Computed values

r²SCAN+U run on SrZnVF6 in P312 finished: gravimetric heat capacity at constant volume (298 K) = 0.615 J/(g K)
r²SCAN+rVV10 run on ilmenite-type TlSbO3 in R-3 finished: gravimetric heat capacity at constant volume (298 K) = 0.259 J/(g K)